Calculated properties

VO[BO2F(OH)] (P2_12_12_1), (011) surface plane by r2SCAN+U+rVV10 -> ionization potential (IP) 8.42 eV
intermetallic Nb2IrAl3 (P6_3/mmc) by r²SCAN -> shear modulus μ 108 GPa, modulus of elasticity 271 GPa
molybdenum digermanide (MoGe2) (P4/nmm) by r²SCAN -> heat of formation -0.08 eV atom⁻¹
gadolinium gold selenide GdAu15Se16 (P2/m) by r2SCAN+rVV10 (remark: the magnetic order is undecided) -> magnetization M 0.22 μB per atom
InPSe2S2 (C2) by HSE06+D3 -> volume 24.8 Å^3/atom
beta-cadmium orthotellurate by the study of doping limits (r2SCAN, against HSE06's band edges) -> p-type Fermi-level pinning energy above the valence-band maximum 0.89 eV, n-type dopability limit below the conduction-band minimum (CBM) -1.29 eV
LaMgNTe (P4/nmm), (001) surface by r2SCAN+rVV10 -> γ_surf 0.27 J/m²
sodium hydrosulfide (NaSH) (P4/nmm) by r2SCAN+rVV10 -> mass density 1.68 g/cm³, energy relative to competing phases 32 meV atom⁻¹, cohesive energy 2.97 eV atom⁻¹; vs experimental value: NaSH (rhombohedral, R-3m): density = 1.79 g/cm³
Ag23CuS8Br8 (Cm), (001) surface by r²SCAN (remark: may be polar) -> γ_surf 0.28 J/m²
Sr2Cu2MgZrSe6 (P2_1/c) by r²SCAN -> heat of formation -1.48 eV atom⁻¹
indium aluminum phosphide InAl2P3 (Cmc2_1), (110) surface plane by r²SCAN -> ionization potential (IP) 5.80 eV
lanthanum tantalum oxide La2Ta12O33 (Cmmm) by r²SCAN -> heat of formation -3.20 eV atom⁻¹
yttrium gold oxide YAuO2 (R-3m) by r²SCAN (remark: no self-trapped carrier was found) -> EST(h⁺) 0.00 eV
NiCu4Ge (P-3m1), (0001) surface, no spin by r²SCAN -> γ_surf 1.36 J/m²
Fe6Al7 (R-3m) by r2SCAN, from the Fermi surface -> mean free-carrier plasma frequency ωpl 0.97 eV
Mg2FeRu(P2O7)2 (P-1) by r2SCAN+D4 -> calculated minimum vertical gap between the valence and conduction bands 0.56 eV